DFT results

revTPSS predicts that ScAuSn (No. 194) has a density of states within about 0.2 eV of the Fermi energy of 0.396 states/eV per atom.
r2SCAN+SOC gives CaMgSb (No. 139) a density of states within about 0.2 eV of the Fermi energy of 0.208 states/eV per atom.